DFT results

Cs2CrH5 in P4/mmm / DFT-r2SCAN / density-of-states mass of conduction electrons 1.6 mₑ / effective density of states for electrons at T = 300 K 4.9e+19 cm^-3 / CB1–CB2 separation within the CBM spin channel 0.43 eV / mh* (DOS) 24 mₑ / valence-band effective DOS at 300 K 2.9e+21 cm^-3 / separation of the two highest valence bands in the VBM spin channel 0.09 eV
Sr2Sb2O2Te3 in C2/m / r2SCAN+rVV10 / density-of-states mass of conduction electrons 1.4 mₑ / effective density of states for electrons at T = 300 K 4.3e+19 cm^-3 / energy separation to the next conduction band 1.03 eV / hole effective mass 0.25 mₑ / mh* (DOS) 0.32 mₑ / valence-band effective DOS at 300 K 4.5e+18 cm^-3
Ac4N2Se2S in C2/m / r2SCAN+rVV10 / density-of-states mass of conduction electrons 1.6 mₑ / effective density of states for electrons at T = 300 K 5e+19 cm^-3 / energy separation to the next conduction band 1.21 eV / hole effective mass 0.86 mₑ / mh* (DOS) 1.1 mₑ / valence-band effective DOS at 300 K 2.7e+19 cm^-3
KAuPSeS2 in C2/m / r2SCAN+rVV10 / density-of-states mass of conduction electrons 0.70 mₑ / effective density of states for electrons at T = 300 K 1.5e+19 cm^-3 / energy separation to the next conduction band 0.66 eV / hole effective mass 0.89 mₑ / mh* (DOS) 1.3 mₑ / valence-band effective DOS at 300 K 3.6e+19 cm^-3
Tl2Mn3Cl8 in C2/m / r2SCAN+U+rVV10 / density-of-states mass of conduction electrons 9.3 mₑ / effective density of states for electrons at T = 300 K 7.1e+20 cm^-3 / CB1–CB2 separation within the CBM spin channel 0.00 eV / hole effective mass 5.2 mₑ / mh* (DOS) 4.6 mₑ / valence-band effective DOS at 300 K 2.4e+20 cm^-3
NiTh(PO4)2 in P-3m1 / r2SCAN+U / density-of-states mass of conduction electrons 20 mₑ / effective density of states for electrons at T = 300 K 2.3e+21 cm^-3 / CB1–CB2 separation within the CBM spin channel 0.00 eV / hole effective mass 2.5 mₑ / mh* (DOS) 3.8 mₑ / valence-band effective DOS at 300 K 1.9e+20 cm^-3
Cs2SnBr5F in I4mm / r2SCAN+rVV10 / density-of-states mass of conduction electrons 0.43 mₑ / effective density of states for electrons at T = 300 K 7.1e+18 cm^-3 / energy separation to the next conduction band 3.32 eV / hole effective mass 1.4 mₑ / mh* (DOS) 2.8 mₑ / valence-band effective DOS at 300 K 1.2e+20 cm^-3
2H-cuprous chromite / r2SCAN+U / density-of-states mass of conduction electrons 3.3 mₑ / effective density of states for electrons at T = 300 K 1.5e+20 cm^-3 / CB1–CB2 separation within the CBM spin channel 0.00 eV / hole effective mass 3.3 mₑ / mh* (DOS) 9.2 mₑ / valence-band effective DOS at 300 K 7e+20 cm^-3
Li2CuPtO4 in P2/m / DFT-r2SCAN / density-of-states mass of conduction electrons 11 mₑ / effective density of states for electrons at T = 300 K 8.6e+20 cm^-3 / CB1–CB2 separation within the CBM spin channel 0.04 eV / hole effective mass 3.1 mₑ / mh* (DOS) 4.9 mₑ / valence-band effective DOS at 300 K 2.7e+20 cm^-3
YWN3 in Ama2 / DFT-r2SCAN / density-of-states mass of conduction electrons 1.6 mₑ / effective density of states for electrons at T = 300 K 5e+19 cm^-3 / energy separation to the next conduction band 1.16 eV / hole effective mass 1.1 mₑ / mh* (DOS) 3.6 mₑ / valence-band effective DOS at 300 K 1.7e+20 cm^-3
C18H13FO2 in P21 / r2SCAN+rVV10 / density-of-states mass of conduction electrons 9.1 mₑ / effective density of states for electrons at T = 300 K 6.9e+20 cm^-3 / energy separation to the next conduction band 0.00 eV / hole effective mass 3.3 mₑ / mh* (DOS) 3.5 mₑ / valence-band effective DOS at 300 K 1.7e+20 cm^-3
Li3Sc2USe6 in C2/m / DFT-r2SCAN / density-of-states mass of conduction electrons 1.2 mₑ / effective density of states for electrons at T = 300 K 3.2e+19 cm^-3 / CB1–CB2 separation within the CBM spin channel 0.27 eV / hole effective mass 11 mₑ / mh* (DOS) 12 mₑ / valence-band effective DOS at 300 K 1e+21 cm^-3
NaRaSb in P-62m / r2SCAN+rVV10 / density-of-states mass of conduction electrons 0.28 mₑ / effective density of states for electrons at T = 300 K 3.7e+18 cm^-3 / energy separation to the next conduction band 0.02 eV / hole effective mass 0.33 mₑ / mh* (DOS) 0.45 mₑ / valence-band effective DOS at 300 K 7.7e+18 cm^-3
silver dichloride in C2/m / r2SCAN+rVV10 / density-of-states mass of conduction electrons 13 mₑ / effective density of states for electrons at T = 300 K 1.1e+21 cm^-3 / CB1–CB2 separation within the CBM spin channel 0.00 eV / hole effective mass 2.1 mₑ / mh* (DOS) 3.4 mₑ / valence-band effective DOS at 300 K 1.6e+20 cm^-3
BaCu2GeSe4 in P3_121 / r2SCAN+rVV10 / density-of-states mass of conduction electrons 0.14 mₑ / effective density of states for electrons at T = 300 K 1.3e+18 cm^-3 / energy separation to the next conduction band 0.63 eV / hole effective mass 0.91 mₑ / mh* (DOS) 1.2 mₑ / valence-band effective DOS at 300 K 3.2e+19 cm^-3
Fr3RbF4 in Cmmm / DFT-r2SCAN / density-of-states mass of conduction electrons 0.36 mₑ / effective density of states for electrons at T = 300 K 5.5e+18 cm^-3 / energy separation to the next conduction band 0.85 eV / hole effective mass 2.0 mₑ / mh* (DOS) 7.5 mₑ / valence-band effective DOS at 300 K 5.1e+20 cm^-3
Ba3CoO5 in I4/mcm / r2SCAN+U / density-of-states mass of conduction electrons 5.6 mₑ / effective density of states for electrons at T = 300 K 3.4e+20 cm^-3 / CB1–CB2 separation within the CBM spin channel 0.00 eV / hole effective mass 1.5 mₑ / mh* (DOS) 6.6 mₑ / valence-band effective DOS at 300 K 4.3e+20 cm^-3
Rb2Ag2ZrSe4 in C222 / r2SCAN+rVV10 / density-of-states mass of conduction electrons 0.41 mₑ / effective density of states for electrons at T = 300 K 6.5e+18 cm^-3 / energy separation to the next conduction band 0.59 eV / hole effective mass 1.0 mₑ / mh* (DOS) 1.5 mₑ / valence-band effective DOS at 300 K 4.5e+19 cm^-3
Ca2Hf3S8 in C2/m / DFT-r2SCAN / density-of-states mass of conduction electrons 1.2 mₑ / effective density of states for electrons at T = 300 K 3.5e+19 cm^-3 / energy separation to the next conduction band 0.10 eV / hole effective mass 1.2 mₑ / mh* (DOS) 3.8 mₑ / valence-band effective DOS at 300 K 1.9e+20 cm^-3
RbLiCN2 in P2/c / DFT-r2SCAN / density-of-states mass of conduction electrons 1.1 mₑ / effective density of states for electrons at T = 300 K 2.9e+19 cm^-3 / energy separation to the next conduction band 0.20 eV / hole effective mass 1.7 mₑ / mh* (DOS) 3.4 mₑ / valence-band effective DOS at 300 K 1.6e+20 cm^-3
K3Tl4InBr8 in R-3m / r2SCAN+rVV10 / density-of-states mass of conduction electrons 0.93 mₑ / effective density of states for electrons at T = 300 K 2.2e+19 cm^-3 / energy separation to the next conduction band 0.00 eV / hole effective mass 0.37 mₑ / mh* (DOS) 0.35 mₑ / valence-band effective DOS at 300 K 5.3e+18 cm^-3
C13H12ClN3O3S in P-1 / r2SCAN+rVV10 / density-of-states mass of conduction electrons 7.1 mₑ / effective density of states for electrons at T = 300 K 4.7e+20 cm^-3 / energy separation to the next conduction band 0.08 eV / hole effective mass 34 mₑ / mh* (DOS) 16 mₑ / valence-band effective DOS at 300 K 1.6e+21 cm^-3
KNa4F5 in C2/m / DFT-r2SCAN / density-of-states mass of conduction electrons 0.57 mₑ / effective density of states for electrons at T = 300 K 1.1e+19 cm^-3 / energy separation to the next conduction band 2.65 eV / hole effective mass 10 mₑ / mh* (DOS) 13 mₑ / valence-band effective DOS at 300 K 1.2e+21 cm^-3
La2CoMnO6 in R-3 / r2SCAN+U / density-of-states mass of conduction electrons 2.2 mₑ / effective density of states for electrons at T = 300 K 8e+19 cm^-3 / CB1–CB2 separation within the CBM spin channel 1.17 eV / E_CBM(opposite spin) − E_CBM 0.67 eV / hole effective mass 0.81 mₑ / mh* (DOS) 2.0 mₑ
KLiCrCl6 in C2 / r2SCAN+U+rVV10 / density-of-states mass of conduction electrons 6.0 mₑ / effective density of states for electrons at T = 300 K 3.7e+20 cm^-3 / CB1–CB2 separation within the CBM spin channel 2.28 eV / E_CBM(opposite spin) − E_CBM 2.68 eV / hole effective mass 6.7 mₑ / mh* (DOS) 5.0 mₑ
Li2TlNbS4 in I-42m / DFT-r2SCAN / density-of-states mass of conduction electrons 3.2 mₑ / effective density of states for electrons at T = 300 K 1.4e+20 cm^-3 / energy separation to the next conduction band 0.30 eV / hole effective mass 0.71 mₑ / mh* (DOS) 2.7 mₑ / valence-band effective DOS at 300 K 1.1e+20 cm^-3
KCeTiO4 in P4/nmm / r2SCAN+U / density-of-states mass of conduction electrons 2.0 mₑ / effective density of states for electrons at T = 300 K 7.3e+19 cm^-3 / CB1–CB2 separation within the CBM spin channel 0.00 eV / E_CBM(opposite spin) − E_CBM 0.02 eV / hole effective mass 5.5 mₑ / mh* (DOS) 3.2 mₑ
CuCrO4 in C2/c / DFT-r2SCAN / density-of-states mass of conduction electrons 5.5 mₑ / effective density of states for electrons at T = 300 K 3.2e+20 cm^-3 / CB1–CB2 separation within the CBM spin channel 0.16 eV / hole effective mass 3.8 mₑ / mh* (DOS) 4.2 mₑ / valence-band effective DOS at 300 K 2.2e+20 cm^-3
BaZnGaF7 in P21/c / DFT-r2SCAN / density-of-states mass of conduction electrons 0.53 mₑ / effective density of states for electrons at T = 300 K 9.6e+18 cm^-3 / energy separation to the next conduction band 1.14 eV / mh* (DOS) 24 mₑ / valence-band effective DOS at 300 K 2.9e+21 cm^-3 / VB1–VB2 splitting 0.00 eV
C26H32Cl2MnN4O2 in P-1 / r2SCAN+rVV10 / density-of-states mass of conduction electrons 5.4 mₑ / effective density of states for electrons at T = 300 K 3.2e+20 cm^-3 / CB1–CB2 separation within the CBM spin channel 0.00 eV / E_CBM(opposite spin) − E_CBM 0.03 eV / hole effective mass 4.4 mₑ / mh* (DOS) 4.0 mₑ
Rb3Rh2IrSe6 in C2/m / DFT-r2SCAN / density-of-states mass of conduction electrons 1.3 mₑ / effective density of states for electrons at T = 300 K 3.6e+19 cm^-3 / energy separation to the next conduction band 0.25 eV / hole effective mass 1.1 mₑ / mh* (DOS) 4.5 mₑ / valence-band effective DOS at 300 K 2.4e+20 cm^-3
Cs2RbEuF6 in P21/c / DFT-r2SCAN / density-of-states mass of conduction electrons 24 mₑ / effective density of states for electrons at T = 300 K 3e+21 cm^-3 / CB1–CB2 separation within the CBM spin channel 0.00 eV / E_CBM(opposite spin) − E_CBM 3.73 eV / mh* (DOS) 32 mₑ / valence-band effective DOS at 300 K 4.5e+21 cm^-3